Simulation summary

hafnium cadmium silicide Hf5CdSi4 (space group No. 83), middle one of the dopant pairs; HSE06 hybrid DFT; near-Fermi-level density of states (DOS, window half-width ≈ 0.4 eV) 0.317 states/eV per atom
ordered LaGa0.8Al0.2 (space group No. 123); MACE-MPA-0 (machine-learned potential); G_VRH 23.34 GPa; Hill Young's modulus E_H 60.76 GPa; single-crystal elastic constant C11 66.61 GPa; single-crystal elastic constant C12 42.73 GPa; single-crystal elastic constant C13 43.61 GPa; single-crystal elastic constant C33 66.52 GPa
hafnium titanium carbide Hf5Ti2C7 (space group No. 2), P(C) (site 2 of 4), 1 in every 14 substituted; HISS; near-Fermi-level density of states (DOS, window half-width ≈ 0.4 eV) 0.099 states/eV per atom
calcium aluminum telluride CaAl2Te4 (space group No. 125), (100) face, 12.0 Å thick; GAM; computed band gap 1.53 eV
NbRu2Pt (space group P4/mmm); r²SCAN+rVV10; near-Fermi-level density of states (DOS, window half-width ≈ 0.4 eV) 0.717 states/eV per atom
Hf-Mo-Pd compound Hf2MoPd (space group No. 123), (110) face, 7.0 Å thick; r2SCAN meta-GGA; average nearest-neighbour interatomic distance 2.790 Å; slab thickness between the outermost nuclei 4.608 Å; minimum interatomic distance 2.772 Å
zircon lutetium orthovanadate, Ni(V), 1 in every 6 substituted; r²SCAN+rVV10; substitution energy 9.56 eV
gadolinium tin sulfide Gd2SnS5 (space group No. 55), Hf(Gd), 1 in every 8 substituted; MACE-MPA-0 (machine-learned potential); substitution energy 1.53 eV